Calculated properties

We ran r2SCAN+rVV10 on NpCs5Se6 (No. 12) and found that its mean net atomic charge of Cs from Bader analysis is 0.78 e, its mean net atomic charge of Np from Bader analysis is 1.86 e and its mean net atomic charge of Se from Bader analysis is -0.96 e.

We ran r²SCAN on Pt3Zr3Sb4 (No. 220) and found that its me* is 0.62 m₀.